elementary step CHOH* → CH* + OH* on Al-terminated γ-phase TiAl(110); rev-vdW-DF2 (remark: this method missed its lab check); activation barrier relative to the adsorbed reactant: 0.02 eV
TiCp(OMe)3 adsorbed on bare Cu(111), coverage 1.14 per nm², intact; vdW-DF2 (remark: the same calculation in r2SCAN+rVV10 missed its lab check); energy of adsorption, negative when adsorption is favorable: -0.69 eV
a 3-atom Ru cluster on bare monoclinic HfO2(-111), lowest flat-lying form; r2SCAN+rVV10 (remark: the flat form isn't level); smallest Ru-Ru separation within the cluster: 2.25 Å; shortest adsorbate–O(surface) distance: 2.04 Å; sum of the Bader charges of the cluster atoms: 0.18 e; μ_spin(cluster), Hirshfeld: 2.0 μB; adhesion energy relative to the free cluster frozen in its supported geometry (positive = bound): 4.92 eV
Si-Si oxidation in the Si(OH)F2-SiH3 silicon cluster model by H2O2(aq), 3 further explicit waters, etchant at 1 mol/L, multistep oxidation; ωB97M-V/C-PCM//B3LYP-D4 (remark: this method missed its lab check); Gibbs free energy of activation ΔG‡ at 25 °C for the greatest climb from the reactants or any previously reached minimum: 83.2 kJ mol⁻¹; log10 of the pseudo-first-order Eyring rate constant per bond in s⁻¹ at 25 °C and 1 mol/L etchant: -1.8
perovskite LaLuO3, stress-free, space group Pnma, pseudocubic axes a ≤ b ≤ c, single domain at 0 K and fixed strain; LDA (remark: not checked against measurements); secant permittivity along a between ±1 MV/cm: 33.9; electric-field-induced polarisation in the a direction at 1 MV/cm: 2.92 μC cm⁻²; stored energy density at 1 MV/cm along a: 1.47 J/cm³
reaction Al(N(CH3)2)* + H* → Al* + HN(CH3)2* on Al-terminated Al3Ta(110); RPBE//rev-vdW-DF2 (remark: this method puts whole depositions too far uphill); reaction energy at infinite separation of the adsorbed species: -0.52 eV
a-InGaZnO (In:Ga:Zn = 5:1:6), O atom (bonded to 4 In; 2.97 Å from the defect) at an O vacancy (charge 0; the missing O was bonded to 3 In; nearest metals In at 1.3 Å, In at 2.2 Å, In at 3.0 Å, Zn at 3.3 Å and In at 3.3 Å); LAK on r2SCAN geometries (remark: such values missed their lab check; a learned potential made the glass; includes a lasting rearrangement of the glass); ¹⁷O quadrupolar coupling constant C_Q: -1.53 MHz
reaction SBr(g) + e⁻ → S⁺(g) + Br⁻(g) + e⁻; ωB97M-V//ωB97X-D3(BJ) (remark: not checked against measurements); thermodynamic threshold energy at 0 K: 9.65 eV
Al self-diffusion in the Σ5 (210)[001] symmetric tilt GB of fcc Al; r2SCAN (remark: this method missed its lab check; may depend on the cell's width); activation energy difference relative to bulk diffusion, along the easiest direction: -0.81 eV
SiI4 adsorbed on Si-terminated t-MoSi2(112); r2SCAN+rVV10//rev-vdW-DF2 (remark: the same calculation in rev-vdW-DF2 missed its lab check on binding energies; an adsorbate has partly split; some starts fell apart, so it may be short-lived); adsorption free energy in the harmonic approximation at 200 °C and 10 Pa: -0.73 eV; adsorption free energy in the harmonic approximation at 300 °C and 10 Pa: -0.48 eV; adsorption free energy in the harmonic approximation at 400 °C and 10 Pa: -0.24 eV
the gas-phase reaction SiH2(CH3)2 → C2H6 + SiH2; optB88-vdW//PBE0-D3(BJ) (remark: not checked against measurements); reaction enthalpy at 298 K: 263.3 kJ mol⁻¹
amorphous-phase HfAl2O5, one He atom, at one cell's lowest site, centred 2.37 Å from the nearest atom of the undisturbed glass, closest contact He to O 2.41 Å; rev-vdW-DF2 on r2SCAN+rVV10 geometries (remark: not checked against measurements; a learned potential made the glass); solution energy E_sol (gas-phase reference, negative = bound): 0.34 eV
bare Ru(0001), reaction Ru(tmm)(CO)3 → C7H5O3Ru* + H* (by C-H scission; Ru(tmm)(CO)3 = tricarbonyl(trimethylenemethane)ruthenium) at a full inhibitor layer of acetylacetone (enol) (bound by Hacac → C5H7O2* + ½ H2; 2.5 per nm²), less one molecule per cell,, 1.57 nm² cell; rev-vdW-DF2//r2SCAN+rVV10 (remark: not checked against measurements; the top may be a constrained point on the way into the layer); transition-state energy referenced to the reactants at infinite separation: -0.32 eV; shift of the transition-state energy by the inhibitor, inhibited less uninhibited surface, each at its best site: 2.72 eV
Ca3Au4 [R-3], r2SCAN structure; HSE06 + Boltzmann transport with a constant mean free path (remark: not checked against measurements); Δρ_⊥/ρ_0 (orbital, averaged over three axes, Bλ = 100 T·nm): 4.7 %; Δρ_⊥/ρ_0 (orbital, averaged over three axes, Bλ = 1000 T·nm): 98 %; three-axis-averaged longitudinal orbital magnetoresistance at Bλ = 100 T·nm: 2.4 %; three-axis-averaged longitudinal orbital magnetoresistance at Bλ = 1000 T·nm: 40 %
CO⁺ + B⁻ ion-pair channel in gas-phase electron–B(CO) collisions; CCSD(T)//ωB97X-D3(BJ) (remark: not checked against measurements); thermodynamic threshold energy at 0 K: 14.49 eV
bulk GaN (P63mc) in which silicon occupies 2.78% of the gallium positions (impurity density 1.2×10²¹ cm⁻³), periodic array of neutral dopants, at the undoped r2SCAN lattice; r2SCAN (remark: not checked against measurements); SOC-induced change in E_F − E_CBM (undoped host, rigid-band approximation, same electron concentration): 0.000 eV
diamond cubic Si [Fd-3m], Br on Si's site; G0W0 from r2SCAN + r2SCAN relaxation energies (remark: a charge may not be stable; not converged with the cell's size; not checked against measurements); transition level ε(+1/+2) measured from the VBM: 0.35 eV
zinc-blende SiGe [F-43m], Sb_Si–V_Ge pair, an ordered alloy, net spin 1 μB at charge 0 and 0 μB at charge -1; r2SCAN + one-dimensional multiphonon theory with HSE06 coupling (remark: the same atoms are lower as another defect; may be a broken-symmetry spin state; it has rearranged away from the named sites; a lower electronic state was found; the carrier changes its orbital on the way; one vibration describes it poorly; from an extrapolated curve; other routes probably dominate; such values missed their lab check badly, and real capture can be far faster); hole capture cross section by direct multiphonon emission at 300 K for the defect in charge state -1: 2.3e-22 cm²
alpha-quartz silica [P3_221], Ge_Si–H_i pair, charge -1, atom: O with 1 H at 0.98 Å and 1 Si at 1.59 Å, 1.0 Å from the defect; r2SCAN; net Bader charge on O in the ground state: -1.51 e; shift in the QTAIM atomic charge of O from its value in the defect-free crystal: 0.12 e
a-Ta2O5 slab with 4.7 surface OH per nm², reaction [C6H6N]* + MoO2Cl2 → Cl* + [C6H6N]MoO2Cl at a full inhibitor layer of aniline (bound by aniline + OH* → C6H6N* + H2O; 3.9 per nm²), less one molecule per cell,, 1.27 nm² cell; HSE06-D3(BJ)//r2SCAN+rVV10 (remark: not checked against measurements; one patch of a glass that a learned potential made; the slab has a lower form); transition-state energy referenced to the reactants at infinite separation: -0.14 eV; activation energy from the adsorbed state: 0.62 eV; overall reaction energy, separated reactants to separated products: 0.38 eV
osmium film strained to the in-plane lattice constant of bare, tantalum-terminated θ-TaN(0001), 3 monolayers; r2SCAN+rVV10 (remark: the slab's magnetism may be an artefact); work function: 5.14 eV; shortest adlayer–Ta(substrate) interatomic distance, first adlayer: 2.84 Å; first-layer Bader charge per atom: -0.50 e; layer-resolved Hirshfeld spin moment per atom of the top layer, absolute value: 0.00 μB; top-layer ε_d relative to E_F: -1.58 eV
wurtzite AlN alloyed with Zn and Si at 8.33% and 8.33% of the cation sites, respectively, stress-free, one quasi-random Al40Zn4Si4N48 cell, single domain; HSE06 (remark: the same calculation in r2SCAN+rVV10 missed its lab check); d33: 5.0 pm/V; d31: -2.1 pm/V; d15: -2.7 pm/V; thin-film piezoelectric coefficient d33,f along c, substrate-clamped: 3.76 pm/V
gaseous AlMe(NCO), name: (isocyanato)(methyl)aluminium; CCSD(T)//ωB97X-D3(BJ) (remark: not checked against measurements); vertical ionization energy: 7.72 eV; adiabatic ionization potential: 6.84 eV; EA_v: 1.26 eV; AEA: 1.66 eV; VDE of the anion: 1.99 eV
an isolated pair of neutral Ne and Se atoms, lowest electronic state found, classical scattering by the repulsive part of the potential, by centre-of-mass energy; scalar-relativistic ωB97M-V (remark: not checked against measurements); σ_m at 100 eV: 2.76 Å²; σ_m at 300 eV: 1.67 Å²; σ_m at 1000 eV: 0.809 Å²; σ_m at 3000 eV: 0.365 Å²